First-principles data

RPBE ΔSCF on r2SCAN+rVV10 geometries run on pristine NiAl (110) facet, surface Ni atom (bonded to 6 Al and 4 Ni, and to 2 C of the adsorbate; 0.1 Å above the adsorbate-free surface's top heavy atom; one of 2 alike) beside intact adsorbed C2H2, at a coverage of 1.08/nm² (remark: its lab check passed, but had no case like this) finished: Ni 2p3/2 core-level binding energy (CLBE, Fermi-level reference, aligned to one measured peak) = 852.57 eV, XPS chemical shift of Ni 2p3/2 from the substrate component = -0.31 eV
RPBE ΔSCF on r2SCAN+rVV10 geometries run on bare Pnma-NiSi(010) (shortest cell edge along b), surface Ni atom (bonded to H and 5 Si, and to Ge of the adsorbate; 0.2 Å above the adsorbate-free surface's top heavy atom) beside reacted GeH4 (split into GeH3 (on Ni and Si) and H (on Si)), at a coverage of 0.89/nm² (remark: its lab check passed, but had no case like this; the thin slab distorts; the surface is metastable, as it has a lower form; its calibration, in a metal, may not carry over; other products may be lower) finished: Ni 2p3/2 core-level binding energy (CLBE, Fermi-level reference, aligned to one measured peak) = 853.09 eV